DFT results

Mg<sub>2</sub>Hg<sub>2</sub>ZnTe<sub>5</sub> (magnesium mercury zinc telluride) [I-4m2], biaxially strained by +1% in the (001) plane / OFR2 / hole mass (harmonic mean over directions) 0.232 m_e / energy relative to the unstrained cell 1.030 meV/atom / mean in-plane stress, positive in tension 0.392 GPa